monoclinic S4 Sb6 Te5 (C2/m), 2D form, 1 layer thick; HSE06+D3; electron affinity 4.6 eV
hexagonal Cu1 La1 Ni4 (P-6m2), point defect Mn_Cu, 1 out of 6; r2SCAN; lattice constant a 5.012 Å; lattice constant c 3.943 Å; mean distance from the doped site to its 6 nearest neighbours 2.466 Å; change in volume per atom 0.602 %
orthorhombic As1 Ba1 Cu1 (Cmcm); GAM; density of states within about 0.4 eV of the Fermi level 0.167 states/eV per atom
orthorhombic Mg3 Se3 Te1 Zn1 (Pmm2); PBEsol; calculated band gap 1.5 eV
orthorhombic As1 Na4 P1 Rb2 (Pmm2); HSE12s; mean electron mass 0.13 m_e
Ba2Bi2S5 (C2/m); PBEsol; bulk modulus 52 GPa
(110)-oriented tetragonal Ta3 V1 W2 surface (P4/mmm), film thickness 6.8 Å; PET-OMat-S (machine-learned potential); surface energy 2.6 J/m2
SnB2O3F2 (P31m), sheet, 3 layers; optB86b-vdW (remark: doubtful); work function 10.3 eV
monoclinic Ca1 P1 S3 (C2/m), 2D form, 1 layer thick; MS-B86bl; electron affinity 3.9 eV
Ca2Pd2SnGe3 (Cm); r2SCAN; energy of formation -0.6 eV/atom
TaW5Mo (Fmm2), V substituting for W (site 1 of 5), 5% V; r²SCAN+SOC; density of states within about 0.4 eV of the Fermi level 0.421 states/eV per atom
(110)-oriented tetragonal Pd3 Pt5 surface (P4/mmm), film thickness 7.8 Å; HSE06; work function 5.5 eV
Cu2HgSnSe2Te2 (Fmm2), neutral Se-on-Te antisite, 32-atom cell; r2SCAN; mean outward shift of the defect site's first shell of neighbours -0.126 Å; largest shift of a host atom 0.153 Å
tetragonal Ga1 Ni2 Ti2 (P4/mbm), neutral point defect Ti_Ga, 30 atoms/cell; LDA; density of states within about 0.4 eV of the Fermi level 0.811 states/eV per atom
tetragonal Ca1 Cu1 Ga2 Pt1 (I-4m2); PBEsol; volume 18 Å³/atom
tetragonal C1 O4 Ti8 (P-4m2), neutral point defect V_Ti (next to 4 O), 26 atoms/cell; PBEsol+DMFT; largest lasting moment of a d shell in the paramagnet 0.196 μB; largest instantaneous moment of a d shell 1.597 μB
scheelite-type BaWO4, point defect Cs_Ba, 1 out of 4; DD-r²SCANH; calculated widest gap near the Fermi level 5.008 eV; calculated gap between filled and empty levels 1.656 eV; net spin moment of the cell 1 μB; largest spin moment on one atom 0.465 μB
chalcopyrite ZnSiAs2; r2SCAN; energy of formation -0.3 eV/atom; vs measured: formation enthalpy -92.9 kJ/mol, or -0.241 eV/atom
(100)-oriented tetragonal Ag1 Ge2 Hf1 surface (P4/nmm), film thickness 7.7 Å; r²SCAN+SOC; work function 4.6 eV
Zr5Ti3Co2Ag6 (I4mm); MACE-MPA-0 (machine-learned potential); transverse speed of sound in a polycrystal 1.779 km/s; elastic Debye temperature 228.2 K
Mg3Sc4Ru (P4/mmm), neutral H interstitial, 32-atom cell, from the pure elements; LDA (remark: doubtful: it includes the strain energy of another functional's geometry); defect formation energy -0.9 eV
post-perovskite MgSiO3, point defect Br_O (site 2 of 2), 1 out of 36; AM05 (remark: doubtful: it includes the strain energy of another functional's geometry); substitution energy 9.8 eV
CsCl-type FeSi, point defect Pb_Si, 1 out of 16; r2SCAN; substitution energy 5.6 eV
(11-20)-oriented trigonal Br6 Ge1 Rb1 Sc1 surface (P312), film thickness 7.0 Å; r2SCAN; electron affinity 3.6 eV
(010)-oriented orthorhombic Mn1 P1 Zr1 surface (Pnma), film thickness 5.4 Å; HSE06; net moment 1.0 μB/atom
orthorhombic Au1 K2 Sb1 (Cmcm), point defect Ge_Sb, 1 out of 8; HSE06 (remark: doubtful); calculated widest gap near the Fermi level 0.758 eV
cubic Mg8 Si1 Sn3 (Pm-3m), point defect In_Sn, 1 out of 6; PBEsol; substitution energy 0.7 eV
(110)-oriented monoclinic N3 O2 Zr8 surface (C2/m), film thickness 5.5 Å; r²SCAN+D3(BJ)-ATM; work function 3.2 eV
Al7P2As5 (Cm), neutral As vacancy (site 4 of 5), 42-atom cell; DD-RSH-CAM; calculated widest gap near the Fermi level 0.924 eV; calculated gap between filled and empty levels 0.615 eV; net spin moment of the cell 1 μB; largest spin moment on one atom 0.098 μB
Al1 Au1 Ta2, slab cut parallel to the (110) plane, ~8 Å thick, outermost Al replaced by Sn; r2SCAN; work function 4.5 eV
rhombohedral Cd1 Mg1 O4 Zn2 (R3m), neutral point defect Cd_Mg, 32-atom cell, chemical potentials of the pure elements; MACE-MPA-0+D3(BJ) (machine-learned potential); defect formation energy 3.5 eV
BaMg2AuZn (I4mm), neutral Ba vacancy, 25-atom cell, from the pure elements; LAK (remark: doubtful: it includes the strain energy of another functional's geometry); defect formation energy 2.3 eV